Simulation summary

Formula, Symmetry, Theory, Calculated least direct gap [eV]
rhombohedral K₃SnS₃, R3̄, hybrid DFT (HSE06), 3.12
tetragonal BaPtS₂, P4/mbm, hybrid DFT (HSE06), 2.53